r2SCAN+D3(BJ)-ATM run on monoclinic Li₂SrSnTeSe₃ (Cm, monoclinic) finished: ⟨ε∞⟩ = 5.739, orientationally averaged refractive index in the long-wavelength limit = 2.396
DFT-PBEsol run on RbNaCdTe2 (I-4m2) (remark: doubtful) finished: ⟨ε∞⟩ = 6.408, mean κ_lat (T = 300 K) = 0.618 W/(m K), κL (⊥ c, 300 K) = 0.723 W/(m K), lattice thermal conductivity in the c direction at room temperature = 0.407 W/(m K), mean κ_lat of the monoisotopic crystal at room temperature = 0.620 W/(m K), orientationally averaged refractive index in the long-wavelength limit = 2.531
DFT-PBEsol run on monoclinic In₅Cl₂Br₃ (C2/m, monoclinic) (remark: doubtful) finished: ⟨ε∞⟩ = 7.035, orientationally averaged refractive index in the long-wavelength limit = 2.652
AM05 run on orthorhombic aluminum orthoniobate (Cmmm, orthorhombic) finished: ⟨ε∞⟩ = 5.163, orientationally averaged refractive index in the long-wavelength limit = 2.272
DFT-r2SCAN run on rhombohedral TlCuAgInCl₆ (R3, rhombohedral) finished: ⟨ε∞⟩ = 3.503, orientationally averaged refractive index in the long-wavelength limit = 1.872
DFT-PBEsol run on orthorhombic Cs₄KClI₄ (Immm, orthorhombic) finished: ⟨ε∞⟩ = 2.808, orientationally averaged refractive index in the long-wavelength limit = 1.676
DFT-r2SCAN run on AlGa2P2Sb (Cm), -2% biaxial strain in the (100) plane (remark: doubtful) finished: ⟨ε∞⟩ = 10.07, orientationally averaged refractive index in the long-wavelength limit = 3.173
DFT-PBEsol run on monoclinic AlGaAsSb (Cc, monoclinic) (remark: doubtful) finished: ⟨ε∞⟩ = 13.30, orientationally averaged refractive index in the long-wavelength limit = 3.646
DFT-PBEsol run on half-Heusler ZrRhBi (remark: doubtful) finished: ⟨ε∞⟩ = 18.84, mean κ_lat (T = 300 K) = 13.32 W/(m K), mean κ_lat of the monoisotopic crystal at room temperature = 13.47 W/(m K), orientationally averaged refractive index in the long-wavelength limit = 4.340
PBEsol+U run on cubic strontium titanium trioxide (Pm3̄m, cubic) finished: ⟨ε∞⟩ = 5.630, orientationally averaged refractive index in the long-wavelength limit = 2.373, birefringence (ne − no) = 0.000; vs experiment: electronic permittivity = 6.2 (from n squared), refractive index = 2.409 (single crystal, at 589 nm); SrTiO3 (phase not stated): size of the birefringence = 0.0024 (single crystal, fully 18O-substituted, approximate low-temperature maximum, under 1.40 kV/cm along [110], rotating analyzer)
HLE16 run on trigonal Cs₂PdF₆ (P3̄m1, trigonal) finished: ⟨ε∞⟩ = 2.294, orientationally averaged refractive index in the long-wavelength limit = 1.514, birefringence (ne − no) = -0.034
EV93 run on trigonal GeGaSbSe (P3m1, trigonal) (remark: doubtful) finished: ⟨ε∞⟩ = 10.54, orientationally averaged refractive index in the long-wavelength limit = 3.246
DFT-PBEsol run on hexagonal lanthanum sesquioxide finished: ⟨ε∞⟩ = 4.888, orientationally averaged refractive index in the long-wavelength limit = 2.211, birefringence (ne − no) = -0.016; vs experiment: electronic permittivity = 4 (from refractive index squared), refractive index = 2
DFT-r2SCAN run on rhombohedral CsKScInCl₆ (R3, rhombohedral) finished: ⟨ε∞⟩ = 3.149, orientationally averaged refractive index in the long-wavelength limit = 1.774, birefringence (ne − no) = -0.027
DFT-r2SCAN run on SrP2O6 (C2/m) finished: ⟨ε∞⟩ = 3.148, orientationally averaged refractive index in the long-wavelength limit = 1.774; vs experiment: SrP2O6 (amorphous): refractive index = 1.5591 (at 546.06 nm, melt-quenched glass)
DFT-PBEsol run on monoclinic SrCuBiTe₃ (P2₁/m, monoclinic) (remark: doubtful) finished: ⟨ε∞⟩ = 13.34, mean κ_lat (T = 300 K) = 0.808 W/(m K), mean κ_lat of the monoisotopic crystal at room temperature = 0.809 W/(m K), orientationally averaged refractive index in the long-wavelength limit = 3.652